* HfSiCSn in P3m1: r²SCAN density of states within about 0.4 eV of the Fermi energy 0.451 states/eV per atom
* rhombohedral Co₄NbTi in No. 166: WC density of states within about 0.4 eV of the Fermi energy 1.424 states/eV per atom
* tetragonal TaCrN₂ in No. 123, ferromagnetic (001) planes stacked antiferromagnetically: WC density of states within about 0.4 eV of the Fermi energy 0.516 states/eV per atom, maximum spin magnetic moment on a single atom 2.268 Bohr magnetons
* hexagonal Nb₅C₆ in No. 193, under +1.8% shear between [112̄0] and [0001]: r²SCAN density of states within about 0.4 eV of the Fermi energy 0.318 states/eV per atom, strain energy 1.580 meV/atom, shearing stress (τ) 2.345 GPa
* trigonal Ta₄CN in No. 157, +1% equibiaxial strain in (0001), other strain components zero: PBEsol density of states within about 0.4 eV of the Fermi energy 0.341 states/eV per atom, strain energy 5.097 meV/atom, average in-plane normal stress (+ tensile, − compressive) 6.537 GPa
* trigonal Cr₄Mo₄CN₇ in No. 156, +0.8% isotropic strain within the (0001) plane: PBE (remark: doubtful) density of states within about 0.4 eV of the Fermi energy 0.595 states/eV per atom, strain energy 2.420 meV/atom, average in-plane normal stress (+ tensile, − compressive) 5.194 GPa
* corundum-type divanadium trioxide in No. 167, ferromagnetic (101̄0) planes stacked antiferromagnetically: WC density of states within about 0.4 eV of the Fermi energy 0.663 states/eV per atom, maximum spin magnetic moment on a single atom 1.199 Bohr magnetons; vs experimental value: V2O3 (R-3c): ordered moment 1.2 μB (for V)
* Mn2CoNiP2 in Pmn21: LDA density of states within about 0.4 eV of the Fermi energy 0.683 states/eV per atom, spin polarization P close to the Fermi level -38.49 %, maximum spin magnetic moment on a single atom 2.224 Bohr magnetons